DFT results

Within HSE06, an O vacancy near the interface of SiO2 on Si3N4 (model 2) (site in the amorphous SiO2 film, 2.2 Å off interface 1, CN = 2 (Si)) (remark: one site in one model; this method missed its lab check) is found to have an energy of the vertical -1 → 0 charge transition level measured from the valence band edge of amorphous Si3N4 of 2.66 eV, a lattice relaxation energy following the vertical -1 → 0 transition of 1.47 eV and a mass-weighted distortion ΔQ (0/-1) of 4.7 amu^½ Å.